DFT results

Crystal, Case, Method, Remark, "avg. ICOHP (Ti–N back bonds, intact), before modification, surface Ti binding 1 added H [eV]", Final-state average ICOHP of the unbroken back bonds to N of surface Ti atoms having 1 added H neighbours [eV]
initially clean TiN(100) after adsorption of 8.4 H atoms per nm², surface unit cell of 0.71 nm², r2SCAN+rVV10, "a rebuilt layer, which a real surface needn't reach; from a provisional projection", -3.38, -3.54